Simulation summary

compound; case; theory; remark; domain wall energy per unit area [mJ/m²]; Eb for whole-wall migration by one step, oxygen staying within its cation tetrahedron [mJ/m²]
180-degree domain wall lying in (010) in ferroelectric Pca21 ZrO₂; with the tetragonal pattern reversed and the polar layers shifted by half a cell, at -2% biaxial strain across the polar axis; r2SCAN; "not checked against measurements; the wall didn't survive in r2SCAN+rVV10; the cell's two walls differ"; 266.7; 298.7